DFT results

According to r2SCAN + T-matrix and Boltzmann transport, the As_Ga defect in IGZO (#160) (ordered host, 1×10²⁰ defects per cm³ in charge state +2, excluding free-carrier scattering) (remark: this method missed its lab check on dopants that give free carriers; the defect's scattering is probably a little low; the real, disordered material conducts heat much less well) has an in-plane (⊥ c) lattice thermal conductivity at 300 K of 24.3 W/(m K) and a phonon thermal conductivity parallel to the c-axis at T = 300 K of 18.6 W/(m K).
According to r2SCAN + T-matrix and Boltzmann transport, the Li_i defect in cubic diamond (carbon) (q = +1, defect density 1×10²⁰ cm⁻³, without phonon-carrier scattering) (remark: this method missed its lab check on dopants that give free carriers) has a lattice thermal conductivity κ_L at 300 K with the defect modeled as a massless force-constant perturbation of 1490 W/(m K).
According to r2SCAN + T-matrix and Boltzmann transport, the Na_Si defect in 4H-carborundum (#186) (4H, Si(k) site, q = -3, free-carrier scattering neglected, directionally averaged) (remark: this method missed its lab check on dopants that give free carriers; the defect's scattering is probably a little low) has a lattice thermal conductivity (LTC) with 1 × 10^17 defects/cm^3 at T = 300 K of 428 W/(m K), a phonon thermal conductivity at 300 K and a defect density of 1 × 10¹⁸ cm⁻³ of 420 W/(m K), a κ_lat(300 K) at a defect concentration of 1×10¹⁹ cm⁻³ of 366 W/(m K), a lattice thermal conductivity at 300 K for a defect concentration of 1 × 10²⁰ cm⁻³ of 224 W/(m K) and a k_L (300 K, defect conc. 1e21 cm⁻³) of 99.2 W/(m K).
According to HSE06 (partly with r2SCAN force constants) + T-matrix and Boltzmann transport, interstitial Fe in bixbyite In2O3 (Ia-3) (charge +3, 5 unpaired electrons, no free-carrier scattering) (remark: the same calculation in r2SCAN missed its lab check on dopants that give free carriers; the defect's scattering is probably a little low; leaves out scattering by the defect's spin or reorientation) has a lattice thermal conductivity (LTC) with 1 × 10^17 defects/cm^3 at T = 300 K of 12.7 W/(m K), a phonon thermal conductivity at 300 K and a defect density of 1 × 10¹⁸ cm⁻³ of 12.5 W/(m K), a κ_lat(300 K) at a defect concentration of 1×10¹⁹ cm⁻³ of 11.1 W/(m K) and a lattice thermal conductivity at 300 K for a defect concentration of 1 × 10²⁰ cm⁻³ of 6.89 W/(m K).
At the PBEsol (partly with r2SCAN force constants) + T-matrix and Boltzmann transport level, the C_O defect in β-gallium sesquioxide (#12) (threefold-coordinated O site (two tetrahedral Ga neighbors), +4 charge state, C relaxed off-site, resembling an interstitial-vacancy pair, free-carrier scattering neglected, defect concentration 1×10²⁰ cm⁻³, directionally averaged) (remark: the same calculation in r2SCAN missed its lab check on dopants that give free carriers; the defect's scattering is probably a little low; rough, as an atom is too loosely held to be harmonic) shows a κ_L (300 K, defect IFC perturbation only) of 8.17 W/(m K).
At the HSE06 (partly with r2SCAN force constants) + T-matrix and Boltzmann transport level, the N_i defect in elemental silicon (q = +1, defect density 1×10²⁰ cm⁻³, without phonon-carrier scattering) (remark: the same calculation in r2SCAN missed its lab check on dopants that give free carriers; from a small supercell, whose images affect the defect strongly) shows a lattice thermal conductivity (T = 300 K, boundary mean free path Λ_b = 20 nm) of 13.6 W/(m K), a lattice thermal conductivity (T = 300 K, boundary mean free path Λ_b = 100 nm) of 25.8 W/(m K) and a lattice thermal conductivity (T = 300 K, boundary mean free path Λ_b = 1000 nm) of 39.1 W/(m K).
At the PBEsol (partly with r2SCAN force constants) + T-matrix and Boltzmann transport level, the Hf_Al defect in aluminium nitride (q = +1, defect density 1×10²⁰ cm⁻³, without phonon-carrier scattering, orientational average) (remark: the same calculation in r2SCAN missed its lab check on dopants that give free carriers; the defect's scattering is probably a little low) shows a lattice thermal conductivity (T = 300 K, boundary mean free path Λ_b = 20 nm) of 27.9 W/(m K), a lattice thermal conductivity (T = 300 K, boundary mean free path Λ_b = 100 nm) of 55.3 W/(m K) and a lattice thermal conductivity (T = 300 K, boundary mean free path Λ_b = 1000 nm) of 78.6 W/(m K).
According to r2SCAN + T-matrix and Boltzmann transport, the Mn_Ga defect in gallium mononitride (defect conc. 1E20/cm³, zero charge, 4 unpaired e⁻, directional avg.) (remark: this method missed its lab check; leaves out scattering by the defect's spin or reorientation) has a κ_lat at 300 K with the defects modeled as pure mass disorder of 220 W/(m K) and a κ_L (300 K, defect IFC perturbation only) of 123 W/(m K).